Relaxed structures from a DFT study of these cases:
- a regular As-As bond with added O near the interface of Al2O3 on As-terminated GaAs(001)
- a regular As-As bond near the interface of Al2O3 on As-terminated GaAs(001)

They can include metastable forms and reference structures, such as a clean host or a free molecule. Learned potentials proposed many of the starting structures, and made any amorphous part.

A periodic cell (Al56As56Ga48H4O79), relaxed in r2SCAN:
243
Lattice="11.3358 0 0 0 11.3358 0 -0.0883 -0.3394 31.3893" pbc="T T T"
As 9.632 3.435 0.039
As 3.657 3.5 0.247
As 1.141 6.504 0.274
As 7.555 7.275 0.302
As 0.89 0.38 0.379
H 0.071 5.448 0.497
As 10.348 9.992 0.55
As 4.869 10.122 0.737
As 6.578 0.556 0.925
Ga 8.588 5.245 1.391
Ga 11.173 2.484 1.613
Ga 5.391 2.647 1.749
Ga 2.718 5.231 1.687
Ga 0.052 8.036 1.815
Ga 5.912 8.141 1.867
Ga 2.771 10.987 1.883
Ga 8.594 10.9 2.076
As 7.087 3.935 2.998
As 4.254 6.697 3.035
As 1.329 3.808 3.143
As 9.853 6.639 3.114
As 1.458 9.45 3.246
As 4.138 1.131 3.28
As 9.951 1.125 3.286
As 7.159 9.496 3.442
Ga 5.662 5.286 4.49
Ga 11.284 5.251 4.549
Ga 8.423 2.529 4.568
Ga 2.886 8.026 4.603
Ga 0.013 10.933 4.625
Ga 2.72 2.502 4.678
Ga 8.56 7.999 4.71
Ga 5.618 10.992 4.653
As 7.066 1.069 6.013
As 4.239 3.906 5.987
As 9.868 3.877 6.018
As 1.415 6.636 5.982
As 7.04 6.634 6.036
As 4.233 9.505 6.024
As 9.952 9.502 6.043
As 1.383 1.01 6.072
Ga 11.273 2.431 7.443
Ga 5.631 2.468 7.413
Ga 2.822 5.27 7.446
Ga 0.039 8.076 7.419
Ga 5.656 8.097 7.443
Ga 8.49 10.94 7.415
Ga 8.464 5.251 7.463
Ga 2.818 10.917 7.454
As 4.244 1.022 8.827
As 1.388 3.84 8.842
As 9.923 6.682 8.817
As 7.081 9.518 8.843
As 9.88 1.008 8.868
As 7.051 3.831 8.862
As 4.234 6.689 8.869
As 1.415 9.485 8.859
Ga 2.809 2.411 10.247
Ga 8.518 8.087 10.24
Ga 8.456 2.421 10.29
Ga 5.653 5.257 10.272
Ga 11.3 5.259 10.258
Ga 2.821 8.093 10.301
Ga -0.026 10.89 10.252
Ga 5.668 10.959 10.255
As 1.383 0.984 11.638
As 7.073 1.002 11.726
As 4.236 3.822 11.662
As 9.85 3.879 11.681
As 7.133 6.642 11.654
As 1.387 6.65 11.69
As 9.897 9.488 11.692
As 4.246 9.55 11.664
Ga 11.248 2.389 12.997
Ga 5.738 8.125 12.968
Ga 5.663 2.457 13.125
Ga 2.789 5.192 13.083
Ga 11.278 8.031 13.11
Ga 8.509 10.913 13.141
Ga 2.815 10.959 13.096
Ga 8.466 5.25 13.221
As 4.379 6.634 14.318
As 1.349 3.71 14.423
As 1.367 9.496 14.447
As 9.908 1.039 14.504
As 4.222 1.073 14.519
As 7.109 9.416 14.503
As 7.035 3.809 14.663
As 9.929 6.648 14.65
Ga 3.007 8.123 15.585
Ga 5.624 10.855 15.78
Ga 11.25 4.983 15.932
Ga 0.048 10.978 15.909
Ga 2.804 2.481 15.991
Ga 5.513 5.247 15.996
Ga 8.47 2.326 16.083
Ga 8.56 8.142 16.09
O 4.168 9.597 16.258
As 2.006 6.086 16.92
As 9.539 10.082 17.127
As 1.629 0.784 17.428
As 3.716 4.324 17.41
As 6.914 0.824 17.516
As 10.047 3.551 17.515
As 7.027 6.689 17.477
As 3.002 10.092 17.619
H 5.791 1.887 17.655
H 1.603 6.425 18.338
Al 8.662 5.226 18.6
Al 10.025 9.884 19.407
Al 4.256 10.423 19.611
O 9.717 6.144 19.678
Al 6.378 7.481 19.679
O 10.883 8.379 19.972
O 5.082 8.86 20.019
O 8.415 10.205 20.139
O 5.319 0.426 20.191
O 8.151 4.395 20.191
O 2.207 7.568 20.229
Al 7.256 0.188 20.296
O 2.702 2.054 20.317
O 2.576 10.433 20.317
O 5.079 6.37 20.352
Al 1.175 9.146 20.395
O 0.045 10.712 20.401
Al 1.439 0.649 20.462
O 5.447 3.362 20.495
O 8.211 1.675 20.578
O 0.227 2.036 20.649
O 0.335 4.699 20.645
Al 4.417 1.917 20.65
Al 3.923 7.672 20.664
O 2.822 4.749 20.801
Al 1.536 5.982 20.793
O 7.734 7.805 20.757
Al 7.205 3.142 20.881
Al 9.864 4.804 20.931
Al 9.579 7.462 20.904
Al 1.514 3.342 20.968
Al 4.573 4.853 21.157
Al 9.949 1.713 21.304
Al 7.866 9.279 21.848
O 9.653 3.318 22.093
O 7.205 10.959 22.137
O 9.717 6.106 22.169
O 9.589 8.938 22.162
O 1.038 9.113 22.176
O 1.719 0.685 22.329
O 4.368 1.754 22.419
O 3.745 7.837 22.398
Al 10.906 10.167 22.405
O 10.105 0.444 22.508
O 1.325 6.433 22.517
O 6.967 2.927 22.664
O 4.83 4.952 22.839
O 1.477 3.503 22.913
Al 3.347 0.414 23.028
Al 2.066 7.981 23.013
O 4.188 10.323 23.007
O 6.692 8.562 23.166
Al 4.948 8.852 23.259
Al 8.555 3.093 23.461
Al 1.341 1.87 23.622
Al 5.517 2.4 23.575
Al 1.318 5.124 23.71
Al 7.561 0.208 23.77
Al 9.533 5.972 23.892
O 11.216 10.39 24.202
O 8.628 1.573 24.269
O 6.049 0.877 24.434
O 8.502 4.548 24.398
O 2.738 1.154 24.527
O 8.753 7.42 24.47
Al 10.06 0.452 24.581
Al 4.619 5.143 24.567
O 11.096 5.411 24.643
O 2.734 5.663 24.625
O 8.685 10.432 24.595
O -0.044 1.858 24.653
O 2.074 8.554 24.672
Al 6.754 7.693 24.817
O 4.952 3.373 24.881
O 4.932 8.254 24.923
O 6.311 5.98 25.086
Al 9.128 8.901 25.366
Al 0.785 9.571 25.412
Al 3.504 8.99 25.805
Al 7.52 4.938 25.872
O 4.239 10.585 26.016
Al 5.623 0.316 26.071
Al 2.851 0.566 26.213
O 7.57 8.55 26.272
O 10.742 8.769 26.295
Al -0.014 2.016 26.447
Al 2.725 6.029 26.406
O 1.876 10.406 26.437
O 10.302 0.539 26.524
O 4.156 5.048 26.479
Al 10.823 5.142 26.46
O 9.021 5.663 26.643
Al 4.744 3.401 26.683
O 4.491 1.534 26.828
O 1.726 1.923 26.823
O 6.565 3.83 26.944
O 7.018 0.038 26.978
O 10.61 3.506 26.988
O 1.117 5.633 26.988
O 3.164 7.688 26.969
Al 7.707 8.417 27.997
Al 11.123 8.695 28.114
Al 10.336 0.327 28.294
O 3.753 3.16 28.412
Al 8.852 5.683 28.428
O 7.42 6.748 28.488
Al 1.768 2.394 28.568
O 9.409 8.607 28.617
Al 6.96 0.148 28.693
O 11.222 1.79 28.703
Al 6.817 3.584 28.725
O 1.048 7.638 28.7
O 0.192 10.349 28.679
Al 4.46 1.417 28.755
O 10.552 5.526 28.765
Al 2.967 7.721 28.763
O 8.478 4.044 28.884
Al 1.044 5.756 28.931
O 5.152 -0.224 29.007
O 2.675 0.895 29.048
O 6.248 1.944 29
O 8.819 0.017 29.147
Al 10.559 3.56 29.084
O 2.918 5.908 29.063
O 1.083 3.909 29.162
O 4.85 7.797 29.284
O 7.114 9.537 29.251
O 5.661 4.867 29.378
O 2.958 9.441 29.37
Al 1.763 10.754 29.542
Al 3.909 4.497 29.621
Al 6.109 6.572 29.734
Al 4.772 9.553 29.736
Al 8.813 9.721 29.971
H 6.87 0.392 30.857

A periodic cell (Al56As56Ga48H4O79, charge +1, net moment 1 μB), relaxed in r2SCAN:
243
Lattice="11.3358 0 0 0 11.3358 0 -0.0883 -0.3394 31.3893" pbc="T T T"
As 10.023 3.896 0.184
As 3.597 3.54 0.261
As 1.093 6.516 0.281
As 0.836 0.382 0.389
H 11.313 5.358 0.41
As 7.483 7.299 0.361
As 10.284 10.005 0.57
As 4.797 10.129 0.742
As 6.496 0.556 0.952
Ga 8.437 5.345 1.555
Ga 11.203 2.436 1.73
Ga 2.651 5.244 1.716
Ga 5.285 2.636 1.774
Ga 11.307 8.023 1.825
Ga 5.812 8.152 1.902
Ga 2.696 10.981 1.912
Ga 8.5 10.885 2.096
As 6.982 3.915 3.036
As 4.154 6.716 3.077
As 1.284 3.829 3.216
As 9.783 6.671 3.191
As 4.048 1.125 3.317
As 9.84 1.128 3.307
As 1.366 9.444 3.262
As 7.062 9.499 3.482
Ga 5.557 5.297 4.527
Ga 8.325 2.534 4.621
Ga 11.191 5.247 4.617
Ga 11.257 10.928 4.647
Ga 2.645 2.492 4.742
Ga 2.774 8.032 4.65
Ga 5.518 10.991 4.702
Ga 8.455 8.017 4.774
As 4.146 3.914 6.032
As 1.303 6.648 6.035
As 1.269 1.009 6.105
As 6.957 1.079 6.056
As 9.757 3.882 6.068
As 6.931 6.636 6.075
As 4.108 9.514 6.068
As 9.854 9.517 6.083
Ga 11.154 2.42 7.488
Ga 5.52 2.476 7.471
Ga 8.338 5.25 7.519
Ga 2.706 5.269 7.488
Ga 5.519 8.087 7.478
Ga 11.249 8.078 7.483
Ga 2.685 10.92 7.512
Ga 8.377 10.941 7.452
As 6.936 9.527 8.848
As 4.109 1.04 8.871
As 9.752 1.004 8.91
As 1.262 3.839 8.87
As 6.919 3.843 8.93
As 4.106 6.679 8.915
As 9.776 6.691 8.875
As 1.281 9.488 8.926
Ga 2.676 2.435 10.303
Ga 8.314 2.4 10.335
Ga 11.162 5.24 10.29
Ga 8.323 8.09 10.272
Ga 11.153 10.885 10.321
Ga 5.532 10.959 10.275
Ga 5.502 5.255 10.356
Ga 2.698 8.085 10.353
As 1.269 0.978 11.672
As 9.707 3.85 11.704
As 1.249 6.634 11.707
As 6.941 6.681 11.735
As 4.155 9.538 11.698
As 9.658 9.503 11.722
As 6.898 0.999 11.771
As 4.093 3.82 11.767
Ga 11.122 2.369 13.021
Ga 11.064 8.009 13.037
Ga 5.582 8.162 13.137
Ga 2.716 10.929 13.099
Ga 5.497 2.402 13.234
Ga 2.66 5.24 13.169
Ga 8.285 5.225 13.199
Ga 8.26 10.898 13.228
As 1.139 9.519 14.274
As 1.212 3.701 14.433
As 9.69 1.06 14.504
As 4.133 6.778 14.495
As 9.735 6.615 14.575
As 4.067 0.985 14.669
As 6.841 3.855 14.697
As 6.868 9.497 14.765
Ga 2.485 8.112 15.712
Ga 11.15 10.967 15.795
Ga 11.066 4.986 15.875
Ga 2.588 2.424 16.032
Ga 8.389 2.461 16.057
Ga 5.305 5.289 16.068
Ga 8.443 8.094 16.094
Ga 5.482 11.028 16.223
As 1.704 6.046 16.946
As 10.364 9.155 17.118
As 1.369 0.686 17.412
As 3.477 4.33 17.442
As 10.012 3.541 17.488
As 6.986 6.627 17.512
As 2.426 9.777 17.546
As 7.077 0.965 17.576
O 4.303 10.348 17.769
H 6.053 2.06 17.882
H 1.272 6.437 18.345
Al 8.71 5.246 18.597
Al 10.198 9.868 19.365
Al 4.472 10.388 19.524
O 9.79 6.172 19.644
Al 6.508 7.458 19.726
O 11.055 8.372 20.032
O 5.207 8.81 20.024
O 8.606 10.248 20.037
O 5.505 0.403 20.127
O 2.83 2.092 20.228
O 8.244 4.419 20.188
O 2.4 7.551 20.198
Al 1.41 9.187 20.219
Al 7.43 0.182 20.287
O 2.849 10.557 20.255
O 0.225 10.725 20.324
Al 1.595 0.679 20.392
O 5.557 3.322 20.419
O 5.256 6.322 20.474
O 8.358 1.685 20.552
Al 4.537 1.862 20.58
O 0.362 2.062 20.596
O 0.448 4.73 20.591
Al 4.08 7.624 20.702
Al 7.317 3.127 20.818
O 2.936 4.777 20.816
Al 1.644 6.016 20.756
O 7.867 7.845 20.77
Al 1.633 3.368 20.91
Al 9.973 4.826 20.893
Al 9.722 7.487 20.89
Al 4.683 4.771 21.141
Al 10.093 1.734 21.259
Al 7.999 9.264 21.907
O 9.793 3.337 22.056
O 9.829 6.119 22.142
O 1.264 9.185 22.057
O 7.345 10.944 22.097
O 9.731 8.956 22.159
O 1.845 0.711 22.267
O 4.471 1.743 22.345
Al 11.092 10.17 22.3
O 10.265 0.447 22.444
O 3.885 7.78 22.435
O 1.413 6.471 22.484
O 7.088 2.943 22.592
O 1.571 3.529 22.865
O 4.935 4.572 22.857
Al 3.463 0.425 22.991
Al 2.179 8.02 22.955
O 4.249 10.3 23.037
O 6.785 8.563 23.183
Al 5.044 8.855 23.281
Al 5.526 2.644 23.442
Al 8.66 3.104 23.392
Al 1.444 1.886 23.546
Al 7.603 0.264 23.737
Al 1.398 5.145 23.655
Al 9.611 5.98 23.855
O -0.014 10.372 24.133
O 8.742 1.581 24.19
Al 10.156 0.439 24.444
O 6.109 0.978 24.361
O 8.579 4.549 24.353
O 2.82 1.18 24.486
O 8.825 7.416 24.457
O 8.752 10.451 24.538
O 0.051 1.857 24.571
Al 4.675 5.093 24.581
O 11.176 5.421 24.612
O 2.841 5.644 24.575
O 2.15 8.529 24.639
Al 6.823 7.689 24.826
O 5.029 3.356 24.949
O 5.02 8.265 24.949
O 6.359 5.959 25.027
Al 9.196 8.925 25.32
Al 0.864 9.559 25.361
Al 7.575 4.912 25.817
Al 3.567 9.028 25.787
Al 5.682 0.394 25.982
O 4.318 10.624 25.966
Al 2.921 0.571 26.163
Al 0.062 2.018 26.337
O 7.657 8.547 26.265
O 10.809 8.788 26.259
Al 10.889 5.158 26.417
Al 2.791 6.063 26.351
O 1.969 10.384 26.391
O 10.388 0.558 26.475
O 4.204 5.066 26.496
O 9.059 5.632 26.614
Al 4.793 3.414 26.718
O 4.531 1.548 26.837
O 1.77 1.896 26.82
O 7.052 0.085 26.927
O 10.698 3.504 26.939
O 1.188 5.652 26.946
O 6.633 3.86 26.96
O 3.218 7.71 26.952
Al 7.783 8.416 27.988
Al 11.186 8.722 28.072
Al 10.389 0.363 28.239
O 3.804 3.168 28.43
Al 8.894 5.658 28.389
O 7.495 6.752 28.52
Al 6.997 0.149 28.638
Al 1.803 2.392 28.561
O 9.481 8.635 28.599
Al 4.501 1.412 28.738
O 11.239 1.817 28.748
Al 6.881 3.582 28.722
O 10.604 5.526 28.688
O 1.09 7.646 28.675
Al 3.008 7.733 28.743
O 0.239 10.379 28.654
Al 10.617 3.574 28.938
O 8.573 4 28.896
Al 1.099 5.769 28.878
O 5.196 -0.225 29
O 6.299 1.946 29.004
O 8.867 0.074 29.106
O 2.712 0.911 29.082
O 1.123 3.928 29.115
O 2.958 5.929 29.095
O 7.193 9.563 29.22
O 4.896 7.821 29.271
O 5.718 4.865 29.39
O 2.974 9.453 29.366
Al 1.787 10.773 29.547
Al 3.951 4.509 29.634
Al 6.141 6.584 29.732
Al 4.777 9.569 29.735
Al 8.884 9.783 29.914
H 6.797 0.384 30.887

A periodic cell (Al56As56Ga48H4O79, charge +1, net moment 1 μB), relaxed in r2SCAN:
243
Lattice="11.3358 0 0 0 11.3358 0 -0.0883 -0.3394 31.3893" pbc="T T T"
As 9.616 3.471 0.06
As 3.623 3.541 0.279
As 1.115 6.546 0.281
As 7.515 7.298 0.339
As 0.856 0.403 0.386
H 0.045 5.489 0.502
As 10.305 10.028 0.568
As 4.832 10.155 0.744
As 6.537 0.591 0.934
Ga 8.55 5.276 1.415
Ga 11.139 2.52 1.644
Ga 2.68 5.276 1.708
Ga 5.35 2.676 1.776
Ga 0.012 8.066 1.829
Ga 5.866 8.175 1.89
Ga 2.728 11.016 1.902
Ga 8.544 10.942 2.091
As 7.042 3.97 3.03
As 4.201 6.744 3.075
As 9.809 6.678 3.145
As 1.288 3.855 3.176
As 4.091 1.161 3.31
As 9.899 1.166 3.313
As 1.404 9.491 3.277
As 7.109 9.538 3.47
Ga 5.612 5.328 4.516
Ga 8.373 2.571 4.602
Ga 11.236 5.294 4.584
Ga 2.829 8.073 4.64
Ga 2.671 2.54 4.704
Ga 8.509 8.041 4.736
Ga 5.566 11.03 4.69
Ga 11.292 10.978 4.651
As 4.183 3.952 6.023
As 1.354 6.688 6.034
As 1.317 1.063 6.108
As 7.007 1.119 6.059
As 9.811 3.928 6.065
As 6.983 6.682 6.073
As 4.169 9.555 6.076
As 9.891 9.553 6.079
Ga 5.567 2.521 7.455
Ga 11.215 2.486 7.487
Ga 2.769 5.319 7.481
Ga 8.401 5.305 7.504
Ga 5.594 8.138 7.482
Ga 11.307 8.136 7.461
Ga 2.739 10.973 7.493
Ga 8.427 10.987 7.452
As 4.153 1.088 8.873
As 9.82 1.052 8.918
As 1.324 3.911 8.896
As 6.978 3.895 8.919
As 4.172 6.732 8.93
As 9.836 6.765 8.871
As 1.345 9.538 8.924
As 7.001 9.578 8.889
Ga 2.741 2.492 10.308
Ga 8.377 2.46 10.316
Ga 11.238 5.358 10.284
Ga 8.422 8.16 10.305
Ga 11.237 10.943 10.317
Ga 5.554 11 10.279
Ga 5.589 5.316 10.351
Ga 2.762 8.144 10.353
As 1.345 1.024 11.704
As 6.944 1.046 11.734
As 9.781 3.958 11.664
As 4.175 3.883 11.769
As 1.321 6.735 11.77
As 7.024 6.747 11.76
As 4.181 9.581 11.754
As 9.803 9.553 11.784
Ga 11.198 2.492 12.962
Ga 5.581 2.457 13.212
Ga 2.713 5.277 13.163
Ga 8.406 5.31 13.204
Ga 11.199 8.099 13.203
Ga 5.643 8.208 13.159
Ga 8.303 10.936 13.171
Ga 2.82 11.028 13.188
As 9.536 1.346 14.335
As 1.322 3.726 14.445
As 4.224 6.759 14.534
As 1.065 9.867 14.473
As 4.247 0.999 14.682
As 6.931 3.936 14.65
As 9.888 6.643 14.675
As 6.966 9.541 14.738
Ga 10.962 0.144 15.728
Ga 11.246 4.993 15.946
Ga 2.713 2.369 15.975
Ga 5.419 5.239 16.047
Ga 8.389 2.598 16.084
Ga 8.445 8.07 16.066
Ga 5.612 10.994 16.28
Ga 3.213 7.945 16.405
As 1.492 9.624 16.892
As 9.985 9.706 17.068
As 2.04 5.808 17.178
As 1.32 0.787 17.373
As 10.099 3.562 17.5
As 3.751 4.074 17.465
As 7.022 6.611 17.521
As 7.124 1.079 17.58
O 4.625 10.143 17.596
H 6.033 2.122 17.837
Al 8.719 5.202 18.613
H 1.47 5.902 18.588
Al 4.393 10.28 19.291
Al 10.095 9.877 19.436
O 9.78 6.123 19.67
Al 6.427 7.425 19.724
O 10.953 8.351 19.928
O 2.663 10.348 19.931
O 5.118 8.745 19.983
O 8.47 10.191 20.03
O 5.391 0.312 20.054
O 2.775 1.992 20.204
O 8.226 4.356 20.172
O 2.3 7.512 20.184
Al 7.319 0.147 20.302
Al 1.281 9.099 20.298
Al 1.531 0.596 20.36
O 5.523 3.263 20.42
O 5.172 6.273 20.445
O 0.138 10.675 20.36
O 8.299 1.625 20.584
Al 4.493 1.796 20.55
O 0.306 1.984 20.603
O 0.396 4.643 20.614
Al 1.599 5.928 20.737
Al 3.994 7.587 20.688
Al 7.281 3.085 20.83
O 2.89 4.689 20.78
O 7.8 7.787 20.764
Al 1.585 3.282 20.926
Al 9.936 4.776 20.931
Al 9.652 7.442 20.89
Al 4.636 4.713 21.132
Al 10.034 1.688 21.29
Al 7.919 9.222 21.898
O 9.744 3.292 22.077
O 9.671 8.93 22.106
O 1.165 9.097 22.089
O 7.275 10.909 22.105
O 1.84 0.613 22.23
O 9.777 6.087 22.156
O 4.441 1.709 22.322
O 3.813 7.72 22.423
Al 11.02 10.135 22.357
O 10.214 0.406 22.469
O 1.373 6.386 22.465
O 7.048 2.926 22.602
O 4.883 4.539 22.848
O 1.536 3.446 22.859
O 4.207 10.245 22.91
Al 3.462 0.388 22.997
Al 2.117 7.931 22.981
O 6.724 8.515 23.165
Al 4.98 8.807 23.26
Al 5.478 2.621 23.436
Al 8.612 3.072 23.423
Al 1.393 1.793 23.529
Al 7.555 0.227 23.747
Al 1.353 5.073 23.664
Al 9.572 5.95 23.882
O 8.689 1.543 24.207
O -0.068 10.329 24.159
O 6.051 0.942 24.347
O 8.534 4.524 24.367
O 8.789 7.404 24.445
Al 10.101 0.403 24.508
O 2.778 1.12 24.468
O 8.704 10.408 24.54
O 0.016 1.799 24.572
Al 4.631 5.063 24.587
O 11.141 5.38 24.613
O 2.79 5.612 24.57
O 2.095 8.487 24.642
Al 6.769 7.664 24.827
O 4.972 3.321 24.942
O 4.96 8.237 24.93
O 6.32 5.933 25.022
Al 9.147 8.889 25.347
Al 0.818 9.515 25.387
Al 7.538 4.896 25.84
Al 3.515 9.005 25.798
O 4.285 10.597 25.917
Al 5.642 0.371 25.983
Al 2.889 0.545 26.164
O 7.603 8.516 26.267
O 10.762 8.757 26.279
Al 0.022 1.995 26.351
Al 10.856 5.117 26.444
Al 2.753 6.035 26.363
O 1.953 10.339 26.385
O 10.351 0.518 26.474
O 4.172 5.043 26.477
O 9.032 5.634 26.607
Al 4.755 3.389 26.721
O 4.485 1.514 26.826
O 1.739 1.866 26.806
O 7.019 0.057 26.914
O 10.65 3.469 26.919
O 6.585 3.834 26.954
O 1.155 5.62 26.951
O 3.188 7.684 26.955
Al 7.738 8.398 27.998
Al 11.146 8.691 28.1
Al 10.358 0.331 28.249
O 3.786 3.152 28.417
Al 8.868 5.653 28.389
O 7.453 6.733 28.504
Al 6.965 0.134 28.632
Al 1.742 2.36 28.556
O 9.437 8.608 28.612
Al 4.465 1.393 28.736
O 11.222 1.786 28.721
Al 6.841 3.566 28.73
O 10.576 5.502 28.698
O 1.063 7.62 28.674
O 0.217 10.351 28.653
Al 2.982 7.709 28.753
O 8.515 4.012 28.864
Al 1.068 5.739 28.893
O 5.161 -0.246 28.981
O 6.26 1.924 28.981
O 8.832 0.03 29.091
O 2.68 0.893 29.071
Al 10.566 3.544 29.091
O 1.093 3.898 29.142
O 2.931 5.9 29.073
O 7.144 9.544 29.224
O 4.865 7.796 29.283
O 5.685 4.854 29.391
O 2.954 9.431 29.371
Al 3.924 4.488 29.631
Al 1.765 10.751 29.559
Al 6.122 6.566 29.742
Al 4.763 9.55 29.739
Al 8.837 9.753 29.939
H 6.827 0.423 30.868

A periodic cell (Al56As56Ga48H4O79, charge +2), relaxed in r2SCAN:
243
Lattice="11.3358 0 0 0 11.3358 0 -0.0883 -0.3394 31.3893" pbc="T T T"
As 9.611 3.471 0.06
As 3.611 3.533 0.29
As 1.106 6.543 0.282
As 7.515 7.307 0.343
As 0.854 0.414 0.387
H 0.038 5.487 0.518
As 10.308 10.039 0.58
As 4.831 10.165 0.749
As 6.537 0.599 0.932
Ga 8.553 5.285 1.409
Ga 11.139 2.533 1.643
Ga 2.68 5.285 1.705
Ga 5.351 2.683 1.773
Ga 0.014 8.077 1.824
Ga 5.866 8.189 1.893
Ga 2.729 11.031 1.898
Ga 8.543 10.957 2.092
As 7.041 3.986 3.021
As 9.809 6.692 3.139
As 4.199 6.76 3.07
As 1.286 3.871 3.175
As 4.089 1.176 3.307
As 9.898 1.183 3.309
As 1.404 9.506 3.269
As 7.108 9.555 3.47
Ga 5.613 5.346 4.501
Ga 8.371 2.592 4.589
Ga 11.236 5.314 4.575
Ga 2.827 8.094 4.629
Ga 11.293 10.995 4.637
Ga 2.672 2.559 4.695
Ga 8.513 8.058 4.726
Ga 5.565 11.049 4.681
As 7.004 1.144 6.046
As 4.182 3.975 6.01
As 1.349 6.715 6.022
As 1.313 1.085 6.096
As 9.806 3.951 6.053
As 6.982 6.703 6.06
As 4.164 9.579 6.066
As 9.893 9.574 6.067
Ga 5.567 2.549 7.439
Ga 11.308 8.162 7.449
Ga 8.428 11.013 7.424
Ga 11.211 2.512 7.465
Ga 8.399 5.329 7.488
Ga 2.77 5.35 7.455
Ga 5.594 8.164 7.458
Ga 2.737 11.002 7.476
As 4.147 1.123 8.858
As 9.814 1.08 8.895
As 1.319 3.949 8.867
As 6.974 3.924 8.909
As 4.176 6.76 8.909
As 9.825 6.797 8.858
As 1.351 9.564 8.914
As 6.996 9.611 8.861
Ga 5.556 11.035 10.246
Ga 2.738 2.547 10.274
Ga 8.373 2.482 10.292
Ga 5.586 5.351 10.333
Ga 11.235 5.389 10.253
Ga 2.779 8.176 10.33
Ga 8.401 8.193 10.276
Ga 11.233 10.974 10.282
As 9.777 3.989 11.633
As 1.338 1.076 11.654
As 6.929 1.079 11.718
As 1.33 6.766 11.738
As 4.209 9.611 11.738
As 9.785 9.588 11.747
As 4.173 3.925 11.758
As 7.004 6.793 11.756
Ga 11.191 2.525 12.93
Ga 2.713 5.325 13.146
Ga 11.198 8.134 13.134
Ga 8.29 10.962 13.14
Ga 2.845 11.1 13.102
Ga 5.574 2.496 13.198
Ga 8.394 5.339 13.155
Ga 5.663 8.269 13.19
As 9.478 1.409 14.289
As 1.037 9.983 14.318
As 1.342 3.743 14.411
As 6.906 4.008 14.625
As 9.914 6.645 14.611
As 4.196 6.839 14.571
As 4.25 1.012 14.661
As 7.023 9.578 14.784
Ga 10.929 0.216 15.645
Ga 11.205 4.96 15.874
Ga 2.723 2.389 15.951
Ga 8.531 8.048 16.045
Ga 8.326 2.632 16.054
Ga 5.417 5.303 16.062
Ga 5.59 11.008 16.29
Ga 3.023 7.793 16.456
As 1.475 9.706 16.699
As 10.276 9.628 17.014
As 1.972 5.703 17.22
As 1.231 0.876 17.332
As 10.091 3.543 17.454
As 3.772 4.067 17.477
As 7.071 6.631 17.536
As 7.056 1.159 17.569
O 4.554 10.147 17.571
H 5.947 2.189 17.78
Al 8.737 5.184 18.627
H 1.412 5.865 18.62
Al 4.396 10.269 19.283
Al 10.173 9.893 19.402
O 9.78 6.123 19.681
Al 6.441 7.44 19.746
O 8.542 10.272 19.783
O 10.985 8.347 19.92
O 2.668 10.337 19.927
O 5.109 8.729 19.967
O 5.419 0.283 20.051
O 2.792 1.966 20.213
O 8.252 4.324 20.169
O 2.312 7.491 20.198
Al 7.369 0.092 20.31
Al 1.306 9.084 20.337
Al 1.556 0.58 20.418
O 5.534 3.248 20.425
O 0.178 10.664 20.382
O 5.195 6.267 20.467
O 8.307 1.596 20.612
Al 4.516 1.769 20.557
O 0.323 1.967 20.617
O 0.403 4.631 20.623
Al 4.005 7.573 20.712
Al 7.293 3.058 20.834
O 2.903 4.674 20.791
Al 1.611 5.911 20.769
O 7.801 7.833 20.799
Al 1.597 3.267 20.945
Al 9.666 7.458 20.884
Al 9.944 4.774 20.956
Al 4.652 4.698 21.147
Al 10.046 1.675 21.306
O 9.755 3.283 22.089
O 9.682 8.928 22.097
O 1.173 9.075 22.117
Al 7.913 9.105 22.097
O 7.341 10.814 22.087
O 9.772 6.094 22.165
O 1.861 0.594 22.26
O 4.457 1.69 22.326
O 3.805 7.698 22.447
Al 11.033 10.125 22.378
O 10.234 0.393 22.48
O 1.368 6.363 22.487
O 7.058 2.911 22.606
O 1.544 3.428 22.873
O 4.89 4.518 22.863
O 4.233 10.229 22.905
Al 3.489 0.372 23.025
Al 2.109 7.9 23.019
O 6.686 8.456 23.253
Al 4.944 8.778 23.32
Al 5.486 2.616 23.439
Al 8.619 3.057 23.434
Al 1.407 1.777 23.558
Al 7.566 0.204 23.733
Al 1.35 5.05 23.692
Al 9.572 5.94 23.897
O 8.695 1.517 24.203
O -0.067 10.311 24.179
O 6.059 0.908 24.334
O 8.529 4.51 24.373
O 8.8 7.403 24.449
Al 10.109 0.387 24.526
O 2.796 1.109 24.487
O 8.697 10.368 24.525
O 0.023 1.78 24.592
Al 4.624 5.036 24.608
O 11.137 5.363 24.628
O 2.791 5.599 24.585
O 2.083 8.467 24.671
Al 6.718 7.637 24.914
O 4.98 3.295 24.953
O 4.922 8.208 24.985
O 6.311 5.905 25.055
Al 9.139 8.867 25.379
Al 0.808 9.498 25.416
Al 3.483 9.002 25.85
Al 7.537 4.865 25.856
O 4.289 10.584 25.915
Al 5.65 0.354 25.983
Al 2.898 0.533 26.183
O 7.595 8.492 26.3
O 10.752 8.745 26.307
Al 0.02 1.974 26.379
Al 2.753 6.018 26.386
O 1.966 10.315 26.401
O 10.347 0.49 26.477
O 4.166 5.016 26.489
Al 10.851 5.104 26.466
O 9.022 5.62 26.614
Al 4.756 3.365 26.736
O 4.492 1.494 26.834
O 1.743 1.848 26.815
O 7.026 0.039 26.915
O 10.638 3.452 26.923
O 6.582 3.807 26.968
O 1.154 5.601 26.962
O 3.175 7.665 26.987
Al 7.733 8.375 28.034
Al 11.138 8.668 28.131
Al 10.353 0.304 28.257
O 3.782 3.129 28.428
Al 8.861 5.634 28.398
O 7.444 6.708 28.519
Al 6.963 0.114 28.635
Al 1.751 2.346 28.564
O 9.429 8.588 28.64
Al 4.466 1.37 28.747
O 11.219 1.765 28.705
Al 6.839 3.544 28.745
O 10.572 5.485 28.688
O 1.057 7.599 28.697
O 0.216 10.331 28.664
Al 2.974 7.688 28.783
O 8.514 3.99 28.867
Al 1.064 5.718 28.907
O 5.158 -0.27 28.975
O 6.257 1.901 28.991
O 8.827 0.01 29.098
O 2.681 0.873 29.077
Al 10.559 3.522 29.087
O 1.085 3.876 29.149
O 2.928 5.876 29.085
O 7.136 9.531 29.244
O 4.859 7.776 29.303
O 5.683 4.831 29.407
O 2.95 9.413 29.389
Al 3.921 4.467 29.643
Al 1.763 10.735 29.572
Al 4.763 9.534 29.75
Al 6.114 6.544 29.761
Al 8.828 9.74 29.964
H 6.823 0.432 30.866
